| Crystal | Space group | Case | Theory | Remark | Result |
|---|---|---|---|---|---|
| bare Mo(110) surface | - | MoCl5 adsorbed on a full inhibitor layer of trimethoxy(propyl)silane (bound by Si(nPr)(OMe)3 → SiC5H13O2* + CH2O* + ½ H2; 2.0 per nm²), 1.54 nm² cell, gas at 10 Pa | transition-state theory on r²SCAN+rVV10 | not checked against measurements; the adsorbed precursor is ionized, so this holds only at about one per cell; with estimated vibrations | log10 θ_mol,eq (fractional, non-reactive) at 400 °C 0.0 |
| Co | P6₃/mmc, hexagonal | bound vacancy–nitrogen pair, ferromagnetic, N next to 5 Co | r²SCAN on rescaled RPBE geometries | not checked against measurements; this functional tends to overestimate metals' moments | ZPE-uncorrected E_bind(N_i–vacancy) with attraction taken as positive 0.50 eV; E_bind of the N interstitial to the vacancy (positive if bound, ZPVE calculated with RPBE) 0.51 eV |
| ScAl₃ | Pm3̄m, cubic | free-standing (110) slab, 0.43 nm thick,, 3 atomic layers, both faces Al-terminated, 300 K, current along [1-10] | PBEsol on rescaled r²SCAN geometries | not checked against measurements; functionals differ widely on its moments | ballistic conductance normalised to width 3.41 G₀/nm; ballistic conductance normalised to cross-sectional area 0.611 ×10¹⁵ S/m²; ballistic conductance per unit area relative to bulk 1.06; bulk-normalized conductivity (CRTA, same τ as bulk) 0.846 |
| β-Ga₂O₃ | - | Ni_Ga, charge 0, spin 1/2, on the Ga site with 6 O at a mean 2.00 Å, about C1 symmetry, nucleus: O with 3 Ga at 1.88 to 2.12 Å and 1 Ni at 1.97 Å, 1.97 Å from the atom with the most spin | HSE | - | principal component of A(¹⁷O) with the smallest absolute value -14.3 MHz; intermediate-magnitude principal value of the ¹⁷O hyperfine tensor -14.7 MHz; ¹⁷O HFC principal value Aii (greatest in magnitude) -16.1 MHz; core spin-polarisation contribution to A_iso(¹⁷O) -0.97 MHz |
| the gas-phase protolysis PtCl2(CO)2 + HI → PtClI(CO)2 + HCl | - | - | ωB97M-V//ωB97X-D3(BJ) | - | transmission coefficient κ (Eckart tunneling, highest TS, 100 °C) 1.4; transmission coefficient κ (Eckart tunneling, highest TS, 200 °C) 1.3; transmission coefficient κ (Eckart tunneling, highest TS, 300 °C) 1.2; transmission coefficient κ (Eckart tunneling, highest TS, 400 °C) 1.1 |
| sapphire (Al₂O₃) | - | (Va_O–Ge_Al) defect complex, in its lowest form at each charge | DD-r²SCAN | not checked against measurements | Ω_rel at q = 0 5.3 Å3 |
| bare W(110) surface | - | reaction MoF6 → MoF5* + F* at a full inhibitor layer of 3-hexyne (bound by hexyne → C6H9* + ½ H2; 3.4 per nm²), less one molecule per cell,, 1.48 nm² cell | r²SCAN+rVV10 | not checked against measurements; an unconfirmed saddle | ETS relative to the separated reactants -3.32 eV; activation barrier relative to the adsorbed state 0.14 eV; inhibitor-induced shift in transition-state energy (inhibited minus uninhibited surface, each at its best site) -0.08 eV |
| gaseous IrH2Cl2 | - | name: dichlorodihydridoiridium | ωB97M-V//ωB97X-D3(BJ) | not checked against measurements | IE_v 9.63 eV; adiabatic ionization potential 9.44 eV; vertical electron affinity 2.74 eV; AEA 3.02 eV; vertical detachment energy of the anion 3.19 eV |
| rock-salt MgO | - | (Va_O–Va_Mg) defect complex, charge +1, spin 1/2, about C4v symmetry, nucleus: Mg with 6 O at 2.00 to 2.24 Å, 2.24 Å from the atom with the most spin | r²SCAN on HSE06 geometries | the isotropic part lacks core polarization | ²⁵Mg isotropic hyperfine coupling constant 4.62 MHz; ²⁵Mg axial hyperfine parameter b (A∥ = a + 2b) -0.62 MHz |
| low-density a-InGaZnO₄ model with ρ = 5.24 g·cm⁻³ | - | Ga atom (neighbours O at 1.86, 1.86, 1.91 and 1.92 Å; nearest metal Ga at 2.97 Å; 5.27 Å from the defect) at an O vacancy (charge +1; the missing O was bonded to 1 In and 2 Zn; nearest metals Zn at 1.7 Å, In at 2.2 Å, Zn at 2.3 Å, Zn at 3.7 Å and In at 4.0 Å) | HSE06 on r²SCAN geometries | a learned potential made the glass; this form is never the stable one in HSE06 | s-channel spin population in the atom's projector augmented-wave sphere 0.001 electrons; p-orbital spin population in the atom's PAW sphere 0.001 electrons; d contribution to the atomic spin moment inside the PAW sphere 0.001 electrons |
| α-quartz SiO2 | P3221 | F on O's site next to a vacancy of Si, charge -2, C1 symmetry, local vibrational mode: the only one, mainly a stretch of Si-F, in a phonon gap | HSE06 at r²SCAN's lattice | its lab check passed, but had no case like this | harmonic vibrational frequency 980 1/cm |
| lone Mo atom on a substrate-free pristine 1H-TaS₂ single layer | - | where it lands | rev-vdW-DF2 | - | net atomic charge of Mo from Bader analysis 0.73 e; Hirshfeld atomic spin moment, Mo 0.00 Bohr magnetons; total magnetization 0 Bohr magnetons; r_min(Mo–S) 2.24 Å; r_min(Mo–Ta) 2.82 Å |
| amorphous HfO2 with 6.7 OH per nm² | - | reaction O-H* + Ru(EtCp)2 → O-Ru(EtCp)* + EtCpH (Ru(EtCp)2 = bis(ethylcyclopentadienyl)ruthenium) at a full inhibitor layer of (dimethylamino)trimethylsilane (bound by SiMe3(NMe2) + H* → SiC3H9* + C2H7N; 2.5 per nm²), 1.19 nm² cell | rev-vdW-DF2//r²SCAN+rVV10 | not checked against measurements; one patch of a glass that a learned potential made | energy of the separated products relative to the separated reactants 1.64 eV |
| Si at the coincidence interface of Ru(0001) with β-Si3N4(0001) | - | one solute atom per 1.58 nm², matched at 25:3 surface cells, rotated by 30°, Si3N4 strained by 2.6% and 2.6% | RPBE | the same calculation in r2SCAN missed its lab check; an idealized interface, with no sites tried inside the Si3N4 | effect of solute on work of separation, per solute atom, Rice-Wang (positive = cohesion-enhancing, negative = embrittling), Ru-side fracture surface carrying the solute -0.03 eV |
| a 2-atom Ir cluster on bare TaC(100) | - | lowest form found, unreacted with the surface | r²SCAN+rVV10 | this method missed its lab check | Eb = [n E_adatom/slab − E_cluster/slab − (n − 1) E_slab]/n 0.55 eV; single-atom removal energy, referenced to an isolated adatom on the surface 1.09 eV; E_form per atom (vs. bulk metal) 1.35 eV; per-atom atomisation energy of the adsorbed cluster into gas-phase atoms, leaving the clean slab 6.22 eV |
| CuAl2 | I4/mcm | randomly placed interstitial C atoms, 6.2 per 100 lattice sites, atoms at rest, averaged over directions | r²SCAN + Kubo-Greenwood on PBEsol geometries | not checked against measurements | electrical resistivity in the T → 0 limit 58.3 μΩ cm; residual resistivity per unit defect concentration 9.4 μΩ cm per % of sites |